Computed values

Pr2WC2 [P42/mnm]
functional: r²SCAN
ΔHf: -0.25 eV/atom

Pd3Ge [Pm-3m, cubic]
functional: r²SCAN
ΔHf: -0.35 eV/atom

Rh4SiAs3 [Pm, monoclinic]
functional: r²SCAN
ΔHf: -0.62 eV/atom

Ce6BO6N3 [P2_1, monoclinic]
functional: r²SCAN
ΔHf: -2.90 eV/atom

AgNiTe2 [R-3m, rhombohedral]
functional: r²SCAN
ΔHf: -0.09 eV/atom

Ti5ZnSb3 [P6_3/mcm, hexagonal]
functional: r²SCAN
ΔHf: -0.58 eV/atom

K2Pa(PO4)2 [P-3, trigonal]
functional: r²SCAN
ΔHf: -2.82 eV/atom

SrAg6Al6 [Immm, orthorhombic]
functional: r²SCAN
ΔHf: -0.15 eV/atom

Tl3Mg2ZnF9 [P-3m1, trigonal]
functional: r²SCAN
ΔHf: -2.83 eV/atom

CaRu2Ga3 [P6/mmm, hexagonal]
functional: r²SCAN
ΔHf: -0.40 eV/atom

Sc4GaN2S [P-6m2, hexagonal]
functional: r²SCAN
ΔHf: -1.72 eV/atom

Li3CrNp2Se6 [C2/m, monoclinic]
functional: r²SCAN
ΔHf: -1.50 eV/atom